Computed values

| Formula | Symmetry | Method | net magnetization [μB per atom] |
|---|---|---|---|
| AuLaSeS | Pbcm | r2SCAN+rVV10 | 0.00 |